{"compound": "bare β-Ga2O3(010)", "system": "ordered monolayer of the thiol C10H5F17S (R-SH → RS* + H*, R = 1H,1H,2H,2H-perfluorodecyl, H* on a surface anion), 2.91 molecules per nm², 2 per cell", "method": "rev-vdW-DF2", "remark": "this kind of calculation missed its lab check; such changes were mostly too negative", "change in work function on coating (the step in the vacuum level, with no band bending) [eV]": -0.03}